Calculated properties

At the r2SCAN+rVV10 level, HfO2:Al (Pca2₁, 6.25% cation-site substitution, 1.56% of O sites vacant for charge balance) ((001) film at -3% biaxial strain, one quasi-random Hf30Al2O63 cell) shows a density of 10.573 g cm⁻³ and an effective polar phonon wavenumber of 315 cm⁻¹.
According to r2SCAN, a phosphorus-for-silicon substitution in hafnon (HfSiO4) (charge +1, D2d symmetry) has an average P–O bond length over 4 bonds to the defect P of 1.540 Å and a net integrated spin magnetization of 0 Bohr magnetons.
According to a collision-limit estimate on ωB97M-V//PBE0-D3(BJ), the gas-phase reaction Ti(NH2)(NMe2)3 → Ti(NH2)(NMe2)2 + NMe2 (remark: not checked against measurements; unsure, as CCSD(T) disagrees) has a log10(k∞,max/s⁻¹) at 200 °C of -14.3, a log10(k∞,max/s⁻¹) at 300 °C of -8.4 and a log10(k∞,max/s⁻¹) at 400 °C of -4.2.
According to r2SCAN, an O atom (bonded to 2 In, 1 Ga and 1 Zn at 1.98 to 2.34 Å) in amorphous InGaZnO4 (cooled at 270 K/ps) (defect-free, quenched sample 6) (remark: such values missed their lab check; a learned potential made the glass) has an oxygen-17 quadrupolar coupling C_Q of 1.44 MHz and an EFG tensor asymmetry of 0.88.
At the LC-ωPBE-D3(BJ)/SMD//B3LYP-D4 with no outer waters level, the aqueous conversion of [Ni(C8H4O4)(H2O)5] (octahedral, triplet, ligand bound by 1 carboxyl O) to [Ni(C8H4O4)(H2O)4] (octahedral, triplet, ligand bound by 2 carboxyl O) (balanced by liquid water; ligand, in any protonation state: phthalate) (remark: not checked against measurements) shows a ΔG°(25 °C) of 3.6 kJ/mol.
At the HSE06 on r2SCAN+rVV10 geometries level, tetragonal (P42/nmc) ZrO2 with Ba on 3.12% of the cation sites and compensating vacancies on 1.56% of the O sites (clamped to the polar phase's (111) plane at -2% biaxial strain, in its own lowest orientation, one quasi-random Zr31BaO63 cell) (remark: not checked against measurements; the tetragonal cell is distorted, and is tetragonal only on average) shows a theoretical bandgap energy (counting any defect levels) of 5.58 eV.
According to r2SCAN+rVV10, regular In-O bond near the a-HfO2/a-In2O3 interface (0.5 Å into the amorphous In2O3 from interface 1, total charge 0, reaction: among the atoms of In-O + H2, a step that breaks In-O, In-O, In-O, In-O, In-O, In-O and H-H and forms In-O, In-O, In-O, In-H, In-H, In-O, In-O, In-O and O-H) (remark: one path at one site in one model; a more direct path may be much lower; not checked against measurements) has a transition-state energy relative to the isolated neutral site and gas-phase H2 of 1.82 eV.
According to LDA, HfO2:Al (Pca2₁, 18.8% cation-site substitution, 4.69% of O sites vacant for charge balance) (stress-free, one quasi-random Hf26Al6O61 cell) (remark: not checked against measurements; the polar phase is strongly distorted) has a lattice constant a of 5.135 Å, a lattice constant b of 4.918 Å and a lattice constant c of 4.969 Å.
According to LC-ωPBE-D3(BJ)/SMD//B3LYP-D4, H3O⁺-mediated Ga–As bond hydrolysis in Ga(OH)2(H2O)–AsH2 (GaAs cluster model) in aqueous solution (2 further explicit waters, etchant at 1 mol/L, hydrolysis) (remark: this method missed its lab check; in ωB97M-V/SMD it lies below a neighboring minimum, so is no barrier from that side; includes the metal's uptake of water; the metal may hold too few waters) has a G_rel(TS2) at 25 °C (Ga–As bond rupture, isolated reactants = 0) of -0.7 kJ/mol.
According to PBE0-D3(BJ)//ωB97X-D3(BJ), the gas-phase ion-pair formation e⁻ + Me2S2 → CH3SS⁻ + CH3⁺ + e⁻ (parent molecule: dimethyl disulfide) (remark: not checked against measurements) has a thermochemical threshold at 0 K of 10.82 eV.
At the optB88-vdW//rev-vdW-DF2 level, the (112) surface of ZrAl3 [I4/mmm] (outer planes as cut: Al2/AlZr/Al2/AlZr at depths of 0.0/0.7/1.3/2.0 Å, axes: 4.0 × 4.0 × 17.3 Å) (remark: not checked against measurements) shows a surface energy σ (at mid-range chemical potentials) of 1.48 J/m².
According to transition-state theory on HSE06-D3(BJ)//r2SCAN+rVV10, the reaction SiH3CH3(g) → SiH2CH3* + H* (dissociative adsorption) at two top atoms that surface each other across a trough (bare Si and bare Si) on H/Si(110) surface, H-covered everywhere but the reaction site (1.25 nm² cell) (remark: r2SCAN+rVV10 missed its lab check on barriers) has a base-10 logarithm of the per-site rate (s⁻¹, per free site) of barrier crossing from the gas at 1 Torr and 400 °C of 3.7, a base-10 logarithm of the per-site rate (s⁻¹, per free site) of barrier crossing from the gas at 1 Torr and 600 °C of 3.3, a base-10 logarithm of the per-site rate (s⁻¹, per free site) of barrier crossing from the gas at 1 Torr and 800 °C of 3.1, a base-10 logarithm of the per-site rate (s⁻¹, per free site) of barrier crossing from the gas at 1 Torr and 1000 °C of 3.0, a common logarithm of the rate constant in s⁻¹ for the adsorbed reactant to cross the barrier at 400 °C of 12.0 and a common logarithm of the rate constant in s⁻¹ for the adsorbed reactant to cross the barrier at 600 °C of 12.1.
According to r2SCAN, a cobalt interstitial defect in cuprite (Cu2O) has a dNN(Co–O) at q = +1 of 1.86 Å.
According to r2SCAN, an O atom (bonded to 1 In, 1 Ga and 1 Zn; 2.95 Å from the defect) at an O vacancy (charge +2; the missing O was bonded to 2 In and 2 Zn; nearest metals In at 2.5 Å, Zn at 2.6 Å, Zn at 2.6 Å, Zn at 2.6 Å and In at 2.7 Å) in a-InGaZnO (In:Ga:Zn = 5:1:6) (remark: not checked against measurements; a learned potential made the glass; without the cell's charged background, about 0.2 eV higher per unit of positive charge; with the core hole its sign may differ) has an O 1s binding energy shift without final-state effects, relative to the O average in the defect-free film of 0.19 eV and a defect-induced initial-state shift in the O 1s binding energy of the same atom of 0.28 eV.
According to ωB97M-V//r2SCAN+rVV10, C2H2 adsorbed on amorphous Al2O3 with 7.2 OH per nm² (coverage 0.90 per nm², reacted: C2H3O (with OH from the surface, on Al)) (remark: not checked against measurements; one small patch, and a learned potential made the glass; the surface is metastable, as it has a lower form; other products may be lower) has an energy change on reactive adsorption of the gas-phase molecule (negative if exothermic) of -0.67 eV.
At the PBEsol level, Si solute at the fcc Rh Σ5 (001) twist grain boundary (one solute atom per 0.72 nm²) (remark: the same calculation in r2SCAN missed its lab check) shows a lowest segregation energy, referenced to a substitutional site in bulk Rh (negative values favour segregation) of -0.57 eV.